Mn2Co2Al7 (C2/m, no. 12)
functional: r²SCAN
shear modulus: 84 GPa
Young's modulus: 205 GPa

Ag2BeGeSe4 (I-4)
functional: r²SCAN
shear modulus: 18 GPa
Young's modulus: 50 GPa

LiHC2O2 (P21/c, no. 14)
functional: r2SCAN+rVV10
shear modulus: 11 GPa
Young's modulus: 29 GPa

Zr2Ni2Be15 (R-3m, no. 166)
functional: r²SCAN
shear modulus: 121 GPa
Young's modulus: 281 GPa

eta-carbide Ti3NiAl2C
functional: r²SCAN
shear modulus: 116 GPa
Young's modulus: 283 GPa

Ge2Se3 (P21/c)
functional: r2SCAN+rVV10
shear modulus: 12 GPa
Young's modulus: 30 GPa
observed: Ge2Se3 (amorphous): shear modulus 8.86 GPa (glass, listed for glass transition range)

Gd3SbO7 (Cmcm, no. 63)
functional: r²SCAN
shear modulus: 89 GPa
Young's modulus: 227 GPa

NaCl-type lanthanum monoxide
functional: r²SCAN
shear modulus: 66 GPa
Young's modulus: 170 GPa

BaCa2Sb2 (P-3m1, no. 164)
functional: r2SCAN+rVV10
shear modulus: 19 GPa
Young's modulus: 48 GPa

KAgF4 (I4/mcm)
functional: r²SCAN
shear modulus: 10 GPa
Young's modulus: 27 GPa

MgV5O10 (P1)
functional: r2SCAN+U
shear modulus: 76 GPa
Young's modulus: 195 GPa

YZnAsO (P4/nmm, no. 129)
functional: r2SCAN+rVV10
shear modulus: 43 GPa
Young's modulus: 110 GPa

TaMnAl (Imma, no. 74)
functional: r²SCAN
shear modulus: 128 GPa
Young's modulus: 298 GPa

LiBa2ZnFeN3 (Cc, no. 9)
functional: r²SCAN
shear modulus: 27 GPa
Young's modulus: 71 GPa

PdSe2 (C2/c)
functional: r²SCAN
shear modulus: 31 GPa
Young's modulus: 79 GPa

YNi6Zn6 (Immm)
functional: r²SCAN
shear modulus: 57 GPa
Young's modulus: 150 GPa